Simulation summary

Calculations on SrNiUS4 (space group P2_1/m, #11) with r²SCAN yield a states at the Fermi level per eV per atom of its element (Sr 4d) of 0.062, a states at the Fermi level per eV per atom of its element (Ni 3d) of 1.28, a states at the Fermi level per eV per atom of its element (U 6d) of 0.10, a states at the Fermi level per eV per atom of its element (U 5f) of 1.43 and a states at the Fermi level per eV per atom of its element (S 3p) of 0.22.

Calculations on Ba2CeAcSe4 (space group P2/m) with r²SCAN+rVV10 yield a field gradient Vzz (Ac) of 5.69 ×10²¹ V/m² and a field gradient's asymmetry (Ac) of 0.46.